SevenNet-0 (machine-learned potential) predicts that a neutral aluminum monovacancy (V_Al) (next to 2 As and 2 P) in InAl2PAs2 (Imm2) (30-atom cell, from the pure elements) has a defect formation energy of 2.8 eV.

SevenNet-l3i5 (machine-learned potential) gives a neutral fluorine interstitial (F_i) in Hf3GeO8 (P-43m) (24-atom cell, from the pure elements) a defect formation energy of 0.7 eV.

PET-OMAD-S (machine-learned potential) predicts that a neutral titanium self-interstitial (Ti_i) in Ti3Mo3C2P4 (P-3m1) (48-atom cell, from the pure elements) has a defect formation energy of 2.8 eV.

MACE-MPA-0 (machine-learned potential) gives a neutral nitrogen monovacancy (V_N) (next to 3 Sc and 3 Y) in YSc2AlN4 (R3m) (32-atom cell, from the pure elements) a defect formation energy of 3.4 eV.

PET-OMat-S (machine-learned potential) predicts that a neutral tin monovacancy (V_Sn) (site 2 of 2) in AgCu3Ni2Sn2 (Pm) (32-atom cell, from the pure elements) has a defect formation energy of 1.0 eV.

DFT-r2SCAN gives a neutral molybdenum antisite on the tantalum site (Mo_Ta) in TiTaMo4 (Amm2) (36-atom cell, from the pure elements) (remark: doubtful: it includes the strain energy of another functional's geometry) a defect formation energy of 0.1 eV.

DFT-PBE predicts that a neutral oxygen monovacancy (V_O) (site 3 of 10) in ordered Ta1.5Nb0.5O5 (Pm) (28-atom cell, from the pure elements) has a defect formation energy of 5.6 eV.

rev-vdW-DF2 gives a neutral tellurium antisite on the platinum site (Te_Pt) (next to 2 S and 4 Se) in Pt3TeSSe4 (Cm) (27-atom cell, from the pure elements) a defect formation energy of 1.4 eV.

SevenNet-0 (machine-learned potential) predicts that a neutral lithium monovacancy (V_Li) in NaCl-type lithium bromide (54-atom cell, Li-rich) has a defect formation energy of 2.5 eV.

DFT-r2SCAN gives a neutral Sc vacancy (site 4 of 4) in Sc5Ta5Ge6 (Pm) (32-atom cell, from the pure elements) a defect formation energy of 2.7 eV.

DFT (LDA) gives a neutral silicon antisite on the nickel site (Si_Ni) in CaF2-type nickel disilicide (24-atom cell, Si-rich) a defect formation energy of 1.8 eV.

RPBE gives a neutral O vacancy (site 3 of 4) in Na4SnO4 (P-1) (36-atom cell, from the pure elements) (remark: doubtful: it includes the strain energy of another functional's geometry) a defect formation energy of 2.9 eV.